Calculated properties

ZnWN2 [P63mc, No. 186]; DFT-HSE06; volume: 10.5 Å3/atom
CaLa2SnO6 [R-3, No. 148]; DFT-r2SCAN; mh* along the heaviest direction: 2.11 m₀; separation ΔE between the top valence band and the next lower band at the hole band edge: 0.43 eV; minimum CB to CB+1 separation ΔE_min around the CBM: 0.04 eV; minimum VB1–VB2 splitting over states near the VBM: 0.29 eV; energy of the lowest opposite-spin conduction state above the conduction band minimum: 0.00 eV; energy separation between the VBM and the opposite-spin valence band edge: 0.00 eV
TiGa3 [I4/mmm, No. 139]; DFT-r2SCAN; formation energy: -0.39 eV per atom
CaZnSn2P4 [I-4, No. 82]; DFT-r2SCAN; mh* along the heaviest direction: 1.24 m₀; separation ΔE between the top valence band and the next lower band at the hole band edge: 0.03 eV; minimum CB to CB+1 separation ΔE_min around the CBM: 0.56 eV; minimum VB1–VB2 splitting over states near the VBM: 0.00 eV; averaged effective mass of the heavier carrier type (electron or hole): 1.22 m₀
Y3Al [Pm-3m], wavelength: 633, thickness: 10; PBEsol, for the best-conducting or the mean polarisation; lowest plasmon energy for the most conductive or the average polarisation: 12.36 eV
HfTiCl4 [Pmmn, No. 59]; DFT-HSE06; calculated minimum direct energy gap: 1.36 eV
LaAgCdAs2 [P3m1, No. 156]; DD-RSH-CAM with spin-orbit coupling; calculated bandgap energy: 0.78 eV
LiBaP [P4/nmm]; r2SCAN+rVV10; calculated bandgap energy: 0.46 eV